Calculated properties

r2SCAN meta-GGA gives hexagonal YGa2 (P6/mmm) ((0001) plane strained biaxially by +3.6%, remaining dimensions unchanged) a DOS within ~0.2 eV of E_F of 0.453 states/eV per atom, a Fermi velocity averaged over the Fermi surface of 6.175 10⁵ m/s, a direction-averaged Drude plasma frequency of 4.843 eV, an in-plane Drude plasma frequency of 5.130 eV, an intraband plasma energy for polarisation parallel to the c axis of 4.211 eV and a ρ_0λ averaged over transport directions of 14.97 10⁻¹⁶ Ω m².
DFT (PBEsol) gives tetragonal WRhCo2 (P4/mmm) (fixed TaRhCo2 cell) a DOS within ~0.2 eV of E_F of 0.658 states/eV per atom, a Fermi velocity averaged over the Fermi surface of 2.862 10⁵ m/s, a spin polarisation near the Fermi level of -10.62 % and a maximum site-projected spin moment of 0.392 Bohr magnetons.
DFT (PBEsol) gives trigonal IrAgCu2 (P3m1) a DOS within ~0.2 eV of E_F of 0.656 states/eV per atom, a Fermi velocity averaged over the Fermi surface of 4.907 10⁵ m/s, a G_Hill of 67.01 GPa, a Young's modulus (Voigt–Reuss–Hill average) of 180.4 GPa, a stiffness matrix element C11 of 335.2 GPa and a stiffness matrix element C12 of 173.8 GPa.
r2SCAN+SOC gives hexagonal AuIn2Sn (P-6m2) (fixed AuAg2Sn cell) a DOS within ~0.2 eV of E_F of 0.346 states/eV per atom.